Simulation summary

Task: estimate the DFT-HSE06 result for interstitial Al in zinc-blende GaP in F-43m (charge +1).
Answer: nearest-neighbor Al–P distance 2.32 Å, Al–P stretching force constant for the nearest P atom 8.2 eV/Å², 2nd to 4th shortest Al–P interatomic distance 2.43 Å, Al–P stretching force constant for the 2nd to 4th nearest P atoms 5.1 eV/Å², nearest-neighbor Al–Ga distance 2.56 Å and Al–Ga stretching force constant for the nearest Ga atom 4.9 eV/Å²